{"formula": "La₂RhAs₂", "sg": "P6₃/mmc, No. 194", "xc": "hybrid DFT (HSE06)", "density of states within about 0.4 eV of the Fermi level [states/eV per atom]": 0.444}